First-principles data

According to transition-state theory on optB88-vdW//r²SCAN+rVV10 (no better than guessing on published processes), the initial uptake of Si2H6 with no inhibitor on bare Si(100), with buckled dimers (p(2×2)) versus amorphous Si2N2O with 1.7 NH2, 3.4 OH and 3.4 NH per nm² (p_precursor = 10 Pa) (remark: r2SCAN+rVV10 missed its lab check on sticking probabilities; first steps on ideal surfaces, not a film's selectivity; one patch of a glass that a learned potential made; the slab has a lower form; this approach missed its lab check on selectivity) has a log10 of the uptake rate on bare Si over that on Si2N2O (400 °C) of 8.3.